DFT results

Calculations on Cu2NiGe in Pmmn with r2SCAN yield a ΔH_f of -0.1 eV/atom.

Calculations on La7Cu8GaO16 in C2/m with r2SCANh yield a calculated energy band gap of 3.3 eV.

With r2SCAN, we obtain for the (22-1) surface of Zr3O3N2 in C2 a specific surface energy of 1.2 J/m².

With r2SCAN, we obtain for the (20-1) Nb9Mo2C9 surface in P-1 an E_vac − E_F of 3.7 eV.

With r2SCAN, we obtain for La2MnO4 in I4/mmm (remark: the magnetic order is undecided) a net spin moment of 0.7 μB/atom.

With r2SCAN+rVV10, we obtain for BiRh3Te2 in Cmcm a volumetric mass density of 10.68 g/cm^3, an energy above the convex hull of competing phases of 47 meV atom⁻¹, a crystal binding energy relative to isolated atoms of 4.48 eV/atom and a density of states at the Fermi level of 0.56 per eV per atom.

Calculations on LiTi4S8 in F-43m with PBEsol yield a mean atomic volume of 18 Å3/atom.

With PBE0, we obtain for Ba23Sr6NiO30 in P1 a mean atomic volume of 20 Å3/atom.

Calculations on RbKCuTaSe4 in F222 with HSE06 yield a calculated minimum vertical gap between the valence and conduction bands of 3.01 eV.

Calculations on the (001) Ru3Ga2Al2 surface in I4/mmm with r2SCAN yield an E_vac − E_F of 3.5 eV.

Calculations on CuMg7Hg23BS32 in Cm with HSEsol yield a mean atomic volume of 24 Å3/atom.

Calculations on WMoSe2S2 in P-6m2 with the study of doping limits (r2SCAN+rVV10, against HSE06's band edges) yield an E_CBM − E_pin for n-type doping of -1.31 eV.

With r2SCAN+U+rVV10, we obtain for Cu4URuV6O24 in P21/c a highest magnetic moment on any atom of 1.90 μ_B and a J_s of 0.24 T.

With r2SCAN, we obtain for the (112) LuSnF7 surface in P2_1/c a specific surface energy of 0.8 J/m².

Calculations on Cs2LiGaAs2 in Ibam with optB86b-vdW yield a net spin moment of 0.0 μB/atom.

With r2SCAN+rVV10, we obtain for Ca5Al2As6 in Pbam a net spin moment of 0.0 μB/atom.